Crystal, Symmetry, Case, Theory, me* [m_e]
YScInN3, "P3m1, #156", -2% uniaxial strain along [0001], LDA, 0.48